## NiHf5Sb2 (I4/mcm, tetragonal)
r2SCAN results
density: 12.24 g/cm³
energy above competing phases: 54 meV/atom
cohesive energy: 5.70 eV/atom
states at Fermi level: 0.79 per eV per atom

## nickel(III) oxide (Ni2O3) (R-3, rhombohedral)
r2SCAN+U results
density: 6.04 g/cm³
energy above competing phases: 42 meV/atom
experiment: Ni2O3 (phase not stated): density = 4.83 g/cm³

## Cs3Rb (R-3m)
r2SCAN+rVV10 results
density: 1.81 g/cm³
cohesive energy: 0.76 eV/atom

## Tl2MgGd (Fm-3m, cubic)
LDA results
density: 10.21 g/cm³
states at Fermi level: 0.61 per eV per atom

## Al2Pd6Si (P-62m, hexagonal)
r2SCAN results
density: 9.22 g/cm³
energy above competing phases: 20 meV/atom
cohesive energy: 4.81 eV/atom
states at Fermi level: 0.34 per eV per atom

## TcCrF6 (I4/mmm, tetragonal)
r2SCAN+U results
density: 3.40 g/cm³

## Ta9C8S2 (R-3m, rhombohedral)
r2SCAN+rVV10 results
density: 12.73 g/cm³
energy above competing phases: 17 meV/atom
cohesive energy: 8.32 eV/atom
states at Fermi level: 0.29 per eV per atom

## InCuNi3Mn (R3m, rhombohedral)
r2SCAN results
density: 8.76 g/cm³
energy above competing phases: 92 meV/atom
cohesive energy: 4.01 eV/atom
states at Fermi level: 0.70 per eV per atom

## Cd6Hg3Li2S9 (P1, triclinic)
r2SCAN results
density: 5.39 g/cm³
energy above competing phases: 25 meV/atom
cohesive energy: 2.61 eV/atom

## Be6Ag2S7 (I-4m2, tetragonal)
PBE results
density: 3.61 g/cm³
energy above competing phases: 85 meV/atom
cohesive energy: 4.04 eV/atom

## YFeB2O6 (R-3, rhombohedral)
r2SCAN+U results
density: 4.19 g/cm³
energy above competing phases: 17 meV/atom

## Cs3NiSiO5 (P21)
r2SCAN+U results
density: 4.52 g/cm³

## TaRb2SbO6 (C2/m, monoclinic)
r2SCAN results
density: 5.69 g/cm³
energy above competing phases: 1 meV/atom
cohesive energy: 5.20 eV/atom

## EuSrCl2F2 (P4mm, tetragonal)
r2SCAN results
density: 4.92 g/cm³
energy above competing phases: 0 meV/atom
cohesive energy: 4.94 eV/atom

## FeSeO4 (Cmcm)
r2SCAN+U results
density: 4.36 g/cm³

## cubic perovskite ZnAgF3
r2SCAN results
density: 6.04 g/cm³
energy above competing phases: 33 meV/atom
cohesive energy: 3.39 eV/atom